Simulation summary

In$_4$Al$_2$P$_3$Sb$_3$ (P3m1) / LAK (remark: doubtful: the gap is so narrow that the bands may be inverted) / hole effective mass (harmonic mean over directions): 0.194 m_0
AuAg$_2$In$_3$ (Fmm2) / PBE (remark: doubtful: it includes the strain energy of another functional's geometry) / ΔH$_f$: 0.00 eV per atom